DFT results

## non-crystalline MoO₃ bearing 4.1 surface OH per nm² as a stand-in for the native oxide of Mo metal in comparison with non-crystalline SiO₂ bearing 4.1 surface OH per nm², initial uptake of tetrakis(ethylmethylamido)hafnium with no inhibitor, gas-phase precursor at a pressure of 10 Pa
transition-state theory on r2SCAN+rVV10 (no better than guessing on published processes) results
remark: this method missed its lab check on sticking probabilities; first steps on ideal surfaces, not a film's selectivity; one patch of a glass that a learned potential made; the slab has a lower form; this approach missed its lab check on selectivity; uptake on SiO2 may be too high; uptake on oxidised Mo may be too high
log10 of the uptake rate on oxidised Mo over that on SiO₂ at 150 °C: 0.0
log10 of the uptake rate on oxidised Mo over that on SiO₂ at 250 °C: 0.0
log10 of the uptake rate on oxidised Mo over that on SiO₂ at 350 °C: 0.0